Computed values

Calculations on cyclo[C(CHCH)CCHCHCHCH]* on Ru(10-15) with r2SCAN+rVV10//rev-vdW-DF2 (remark: the same calculation in rev-vdW-DF2 missed its lab check) yield a formation energy (against CH4(g) and H2(g)) of 6.79 eV.
With rev-vdW-DF2, we obtain for atomic Al on Rh(111) (remark: this method missed its lab check) a formation energy (against Al(s)) of -1.11 eV.
Calculations on the nitrogen-on-oxygen substitutional defect in InGaZnO4 (amorphous, low density, 5.53 g/cm³) (O site with bonds to Zn (1.84, 1.87 Å) and In (2.11 Å) before defect formation, ε_F at the CBM, μ = ½E(N2) and ½E(O2)) with hybrid DFT (HSE06) (remark: a learned potential made the glass; not checked against measurements, and a related check on crystals missed; one site in one model; may include the glass's own relaxation) yield a formation energy (charge +1) of 5.10 eV and a formation energy (charge -1) of 3.71 eV.
Calculations on SiHBr adsorbed on the Mo(321) surface with r2SCAN+rVV10//rev-vdW-DF2 (remark: the same calculation in rev-vdW-DF2 missed its lab check; some starts fell apart, so it may be short-lived) yield a formation energy (against SiH4(g), HBr(g) and H2(g)) of -3.54 eV.
Calculations on CCHCHCHC adsorbed on the Ir(211) surface with RPBE//rev-vdW-DF2 (remark: the same calculation in rev-vdW-DF2 missed its lab check) yield a formation energy (against CH4(g) and H2(g)) of 6.19 eV.